DFT results

amorphous InGaZnO4 (cooled at 270 K/ps), O atom (bonded to 1 In and 3 Ga at 1.86 to 2.20 Å), defect-free, quenched sample 2 by r2SCAN (remark: such values missed their lab check; a learned potential made the glass) -> ¹⁷O QCC (C_Q) 2.57 MHz, quadrupolar asymmetry 0.07